Relaxed structures from a DFT study of a vacancy of O next to a vacancy of Y in Y2O3 (Ia-3); on the Y site with 6 O at a mean 2.28 Å

They can include metastable forms, forms that only their symmetry keeps from distorting, and reference structures, such as a clean host or a free molecule. Many lattices were held, and may come from another functional. Learned potentials proposed many of the starting structures, and made any amorphous part.

A supercell with the defect (95 O and 63 Y atoms, charge -2, net moment 1 μB), relaxed in HSE06:
158
Lattice="0 -10.6089 -10.6089 -10.6089 10.6089 0 10.6089 0 -10.6089" pbc="T T T"
O 6.77 -6.686 -20.194
O 9.342 -8.872 -19.684
O 1.54 -1.265 -19.51
Y 7.608 -5.336 -18.58
Y -2.276 0.04 -18.62
Y 5.309 -2.65 -18.224
Y -0.019 2.649 -18.22
O 9.227 -6.326 -17.382
O 3.917 -4.268 -17.418
O 1.399 1.065 -17.386
O 6.346 -6.812 -17.305
O 1.031 -3.838 -17.296
O -1.004 -1.473 -17.236
O 6.789 -3.942 -16.965
O 3.833 -1.391 -16.941
O -1.453 1.394 -16.869
Y 5.322 -10.606 -15.928
Y 7.965 -7.609 -15.909
Y 5.298 -5.319 -15.927
Y 2.643 -3.007 -15.938
Y -2.631 -2.272 -15.925
Y 0.015 0.01 -15.918
Y 5.304 -0.003 -15.914
Y 2.658 2.316 -15.915
Y 0.001 5.306 -15.908
O 3.805 -6.703 -14.868
O -1.486 -3.909 -14.869
O 9.104 -3.944 -14.883
O 1.51 -1.39 -14.854
O -3.822 1.387 -14.86
O 6.334 -1.511 -14.556
O 3.927 -9.595 -14.456
O 4.246 -3.837 -14.545
O -4.249 -1.481 -14.528
O 1.066 1.5 -14.518
O -1.042 3.816 -14.527
O 6.669 -6.356 -14.426
O 1.375 -4.276 -14.419
O -1.369 -1.036 -14.398
O 3.922 1.046 -14.422
Y 5.287 -7.977 -13.608
Y 0.006 -2.645 -13.611
Y -2.307 -5.275 -13.258
Y 2.997 -5.318 -13.266
Y -2.996 0.003 -13.261
Y 2.308 0.001 -13.261
Y 7.617 0.017 -13.255
Y -2.312 5.305 -13.265
Y -0.078 -7.934 -12.975
Y 5.303 -2.655 -12.928
Y -5.3 -2.639 -12.897
Y 0.003 2.652 -12.916
O 1.395 -6.41 -12.072
O 6.663 -4.274 -12.123
O -3.914 -4.247 -12.095
O 3.908 -1.067 -12.109
O -6.625 -1.009 -12.11
O -1.375 1.042 -12.092
O 1.384 4.248 -12.116
O 4.277 -6.775 -11.982
O -1.029 -3.796 -11.984
O 1.04 -1.486 -11.983
O -4.243 1.508 -11.991
O 6.268 1.458 -12.003
O 4.256 3.827 -11.994
O -1.053 6.783 -12.004
O -1.492 -6.613 -11.654
O 3.8 -3.932 -11.659
O 6.776 -1.394 -11.677
O -1.5 3.911 -11.669
O -3.791 -1.371 -11.646
O 1.488 1.376 -11.649
Y 2.711 -7.555 -10.569
Y 0.001 -5.319 -10.603
Y 5.326 -5.288 -10.62
Y -2.649 -3.001 -10.604
Y -8.007 -2.278 -10.578
Y 2.652 -2.307 -10.611
Y -5.31 0.012 -10.613
Y 0.001 0.002 -10.609
Y 5.308 -0.01 -10.619
Y -2.648 2.308 -10.609
Y 7.995 2.288 -10.638
Y 2.651 3.002 -10.614
Y -0.007 5.306 -10.617
Y 5.299 5.308 -10.607
Y -2.641 7.628 -10.591
O 1.491 -3.921 -9.564
O -1.489 -1.382 -9.561
O -6.809 1.404 -9.568
O 3.786 1.372 -9.569
O -3.817 3.921 -9.564
O 1.482 6.627 -9.603
O -1.715 9.074 -9.339
O 1.083 -6.782 -9.223
O -4.247 -3.823 -9.226
O -6.26 -1.456 -9.229
O 4.245 -1.504 -9.226
O -1.044 1.484 -9.225
O 1.039 3.787 -9.231
O -1.388 6.261 -9.15
O -4.275 6.779 -9.229
O -1.374 -4.266 -9.117
O 1.375 -1.045 -9.116
O 6.627 1.016 -9.138
O -3.919 1.061 -9.108
O -6.675 4.268 -9.124
O 3.913 4.257 -9.127
Y -0.002 -2.653 -8.307
Y -5.296 2.649 -8.292
Y 5.307 2.638 -8.332
Y -0.033 8.011 -8.329
Y -7.622 -0.026 -7.957
Y -2.307 -0.002 -7.956
Y 3 -0.003 -7.956
Y -2.996 5.308 -7.968
Y 2.281 5.308 -7.976
Y 2.306 -5.295 -7.946
Y -0.003 2.65 -7.604
Y -5.27 7.976 -7.613
O -3.916 -1.048 -6.797
O 1.371 1.039 -6.785
O -1.389 4.25 -6.79
O -6.667 6.353 -6.801
O -3.914 9.584 -6.779
O 1.049 -3.811 -6.697
O -1.051 -1.493 -6.693
O -6.326 1.507 -6.669
O 4.249 1.491 -6.693
O -4.263 3.822 -6.679
O 3.831 -1.384 -6.357
O -1.502 1.382 -6.35
O 1.48 3.911 -6.342
O -9.095 3.954 -6.334
O -3.797 6.696 -6.348
Y -2.656 -2.318 -5.302
Y -0.021 -0.008 -5.295
Y 2.644 2.281 -5.294
Y -2.665 3.002 -5.3
Y -5.296 5.32 -5.298
Y -0.006 5.322 -5.327
Y -7.95 7.603 -5.321
O 1.484 -1.381 -4.356
O -3.831 1.386 -4.279
O -6.786 3.944 -4.256
O 1.046 1.454 -3.88
O -1.048 3.839 -3.939
O -6.34 6.812 -3.924
O -1.388 -1.064 -3.828
O -3.919 4.27 -3.811
O -9.22 6.346 -3.833
Y 0.015 -2.65 -2.983
Y -5.309 2.65 -2.999
Y 2.333 -0.115 -2.695
Y -7.606 5.332 -2.64
O -1.514 1.272 -1.717
O -9.337 8.948 -1.55
O -6.77 6.695 -1.037
